{"formula": "In-Zn-O in the amorphous phase (In:Zn at. ratio 1:3)", "case": "O atom (bonded to 1 In and 3 Zn at 1.93 to 2.13 Å), melt-quench model no. 5, without defects", "xc": "r2SCAN meta-GGA", "remark": "such values missed their lab check; a learned potential made the glass", "C_Q(¹⁷O) [MHz]": 1.65, "ηQ": 0.37}
{"formula": "In-Ga-O in the amorphous phase (In:Ga at. ratio 1:5)", "case": "O atom (bonded to 1 In and 2 Ga; 3.43 Å from the defect) at interstitial H (charge -1; as H on metal; nearest metals In at 1.8 Å, In at 2.0 Å, Ga at 2.8 Å, Ga at 2.8 Å and In at 3.2 Å)", "xc": "r2SCAN meta-GGA", "remark": "such values missed their lab check; a learned potential made the glass; usually not the lowest form at this charge; includes a lasting rearrangement of the glass; the sign means little, as η is near 1", "C_Q(¹⁷O) [MHz]": -5.02, "ηQ": 0.90}
{"formula": "Ga-Zn-O in the amorphous phase (Ga:Zn at. ratio 1:5)", "case": "O atom (bonded to 2 Ga and 1 Zn; 3.59 Å from the defect) at interstitial H (charge +1; as a hydroxyl; nearest metals Ga at 2.4 Å, Zn at 2.4 Å, Zn at 2.5 Å, Ga at 2.6 Å and Zn at 2.7 Å)", "xc": "HSE06 on r²SCAN geometries", "remark": "such values missed their lab check; a learned potential made the glass", "C_Q(¹⁷O) [MHz]": 5.35}
{"formula": "amorphous In-Ga-Zn oxide (In:Ga:Zn = 3:1:1)", "case": "O atom (bonded to 1 In and 2 Ga; 2.78 Å from the defect) at an O vacancy holding two H (charge +2; as one H on metal and a hydroxyl; the missing O was bonded to 2 In and 1 Ga; nearest metals Ga at 1.7 Å, In at 2.3 Å, In at 2.9 Å, In at 3.3 Å and Zn at 3.4 Å)", "xc": "r2SCAN meta-GGA", "remark": "such values missed their lab check; a learned potential made the glass; includes a lasting rearrangement of the glass", "C_Q(¹⁷O) [MHz]": 3.05, "ηQ": 0.73}
{"formula": "In-Zn-O in the amorphous phase (In:Zn at. ratio 1:2)", "case": "O atom (bonded to 1 In and 3 Zn at 1.91 to 2.38 Å), melt-quench model no. 4, without defects", "xc": "HSE06 on r²SCAN geometries", "remark": "such values missed their lab check; a learned potential made the glass; the sign means little, as η is near 1", "C_Q(¹⁷O) [MHz]": 2.60}
{"formula": "In-Ga-O in the amorphous phase (In:Ga at. ratio 3:1)", "case": "O atom (bonded to 4 In; 2.65 Å from the defect) at an O vacancy holding two H (charge 0; as two H on metals; the missing O was bonded to 4 In; nearest metals In at 2.2 Å, In at 2.2 Å, In at 2.2 Å, In at 2.4 Å and In at 3.7 Å)", "xc": "HSE06 on r²SCAN geometries", "remark": "such values missed their lab check; a learned potential made the glass", "C_Q(¹⁷O) [MHz]": 3.17}
{"formula": "In-Ga-O in the amorphous phase (In:Ga at. ratio 1:1)", "case": "O atom (bonded to 1 In and 2 Ga; 3.52 Å from the defect) at an O vacancy (charge +2; the missing O was bonded to 1 In and 2 Ga; nearest metals Ga at 2.1 Å, In at 2.3 Å, Ga at 2.4 Å, Ga at 3.0 Å and In at 3.5 Å)", "xc": "LAK on r²SCAN geometries", "remark": "such values missed their lab check; a learned potential made the glass", "C_Q(¹⁷O) [MHz]": 6.66}
{"formula": "amorphous oxide with a metal composition of In:Ga:Zn = 1:1:2", "case": "O atom (bonded to 1 In and 3 Zn at 1.90 to 2.17 Å), melt-quench model no. 8, without defects", "xc": "HSE06 on r²SCAN geometries", "remark": "such values missed their lab check; a learned potential made the glass", "C_Q(¹⁷O) [MHz]": -0.74}
{"formula": "In-Zn-O in the amorphous phase (In:Zn at. ratio 2:1)", "case": "O atom (bonded to 2 In and 2 Zn; 2.65 Å from the defect) at an O vacancy (charge 0; the missing O was bonded to 3 In and 1 Zn; nearest metals In at 1.2 Å, In at 2.2 Å, In at 2.4 Å, Zn at 2.6 Å and In at 3.6 Å)", "xc": "r2SCAN meta-GGA", "remark": "such values missed their lab check; a learned potential made the glass; it may ionize in a larger cell", "C_Q(¹⁷O) [MHz]": 2.64, "ηQ": 0.85}
{"formula": "Ga-Zn-O in the amorphous phase (Ga:Zn at. ratio 2:1)", "case": "O atom (bonded to 2 Ga and 1 Zn; 3.77 Å from the defect) at an O vacancy (charge +2; the missing O was bonded to 2 Ga and 1 Zn; nearest metals Ga at 1.9 Å, Ga at 2.0 Å, Zn at 2.0 Å, Zn at 3.2 Å and Ga at 3.3 Å)", "xc": "r2SCAN meta-GGA", "remark": "such values missed their lab check; a learned potential made the glass; includes a lasting rearrangement of the glass", "C_Q(¹⁷O) [MHz]": 4.91, "ηQ": 0.80}
{"formula": "amorphous oxide with a metal composition of In:Ga:Zn = 5:1:6", "case": "O atom (bonded to 3 In and 1 Ga; 3.06 Å from the defect) at an O vacancy with one H 2.1 Å away (charge -1; as H on metal; the missing O was bonded to 2 In and 2 Zn; the metals nearest to the vacant site are In at 1.4 Å, Zn at 2.2 Å, Zn at 2.6 Å, Zn at 2.7 Å and In at 2.7 Å)", "xc": "r2SCAN meta-GGA", "remark": "such values missed their lab check; a learned potential made the glass; the structure isn't a minimum in HSE06; it may ionize in a larger cell; metals trap two of the electrons, and in HSE06 such forms are almost never as stable as charge +1", "C_Q(¹⁷O) [MHz]": 2.12, "ηQ": 0.67}
{"formula": "amorphous In-Zn oxide (In:Zn = 1:5)", "case": "O atom (bonded to 1 In and 2 Zn; to 1 In and 3 Zn without the defect; 3.52 Å from the defect) at an O vacancy (charge +2; the missing O was bonded to 1 In and 3 Zn; nearest metals Zn at 2.2 Å, In at 2.3 Å, Zn at 2.3 Å, Zn at 2.5 Å and Zn at 3.3 Å)", "xc": "r2SCAN meta-GGA", "remark": "such values missed their lab check; a learned potential made the glass", "C_Q(¹⁷O) [MHz]": -5.64, "ηQ": 0.55}
{"formula": "amorphous oxide with a metal composition of In:Ga:Zn = 1:4:1", "case": "O atom (bonded to 1 In and 2 Ga; 3.80 Å from the defect) at an O vacancy (charge 0; the missing O was bonded to 1 In and 2 Ga; nearest metals Ga at 1.3 Å, In at 1.9 Å, Ga at 2.0 Å, Zn at 3.3 Å and Ga at 3.4 Å)", "xc": "HSE06 on r²SCAN geometries", "remark": "such values missed their lab check; a learned potential made the glass", "C_Q(¹⁷O) [MHz]": 6.40}
{"formula": "amorphous oxide with a metal composition of In:Ga:Zn = 3:2:1", "case": "O atom (bonded to 2 In and 1 Ga; 2.74 Å from the defect) at an O vacancy holding one H (charge -1; as H on metal; the missing O was bonded to 2 In and 2 Ga; nearest metals Ga at 1.7 Å, Ga at 1.9 Å, In at 2.9 Å, In at 3.4 Å and In at 3.4 Å)", "xc": "r2SCAN meta-GGA", "remark": "such values missed their lab check; a learned potential made the glass; it may ionize in a larger cell; metals trap two of the electrons, and in HSE06 such forms are almost never as stable as charge +1; includes a lasting rearrangement of the glass", "C_Q(¹⁷O) [MHz]": 5.62, "ηQ": 0.66}
{"formula": "amorphous oxide with a metal composition of In:Ga:Zn = 1:3:6", "case": "O atom (bonded to 1 Ga and 3 Zn; 3.17 Å from the defect) at an O vacancy holding two H (charge +2; as one H on metal and a hydroxyl; the missing O was bonded to 4 Zn; nearest metals Zn at 1.8 Å, Zn at 2.1 Å, Zn at 2.7 Å, Zn at 2.9 Å and Ga at 3.5 Å)", "xc": "r2SCAN meta-GGA", "remark": "such values missed their lab check; a learned potential made the glass", "C_Q(¹⁷O) [MHz]": -0.65, "ηQ": 0.87}
{"formula": "Ga-Zn-O in the amorphous phase (Ga:Zn at. ratio 1:2)", "case": "O atom (bonded to 1 Ga and 3 Zn; 3.77 Å from the defect) at interstitial H (charge +1; as a hydroxyl; nearest metals Zn at 2.5 Å, Ga at 2.5 Å, Zn at 2.6 Å, Zn at 2.9 Å and Zn at 3.1 Å)", "xc": "HSE06 on r²SCAN geometries", "remark": "such values missed their lab check; a learned potential made the glass", "C_Q(¹⁷O) [MHz]": -2.56}